Calculations on a Ga atom (bonded to 4 O; 3.49 Å from the defect) at an O vacancy (charge +2; the missing O was bonded to 3 In; nearest metals In at 2.3 Å, In at 2.4 Å, In at 3.0 Å, Ga at 3.5 Å and In at 3.6 Å) in amorphous InGaZnO₄ with a low mass density of 5.53 g cm⁻³ with LAK on r2SCAN geometries (remark: such values missed their lab check; a learned potential made the glass; includes a lasting rearrangement of the glass) yield a ⁷¹Ga NMR quadrupolar coupling parameter C_Q of -15.3 MHz.